| Formula | Space group | Theory | Volume [Å³/atom] |
|---|---|---|---|
| rhombohedral Sc2CoBe3 | R-3m | DFT-r2SCAN | 12.9 |
| tetragonal TlSrHfTaO6 | P4/nmm | DFT-r2SCAN | 13.5 |